DFT results

compound & symmetry & method & abs(C$_Q$) for Mg [MHz] & frequency of the uppermost Mg NQR line [MHz] & V$_{zz}$ at the W nucleus [×10²¹ V/m²] & η of the EFG at W \\
\hline
Ca$_2$MgWN$_4$ & No. 31 & r2SCAN & 2.95 & 0.793 & 18.0 & 0.51 \\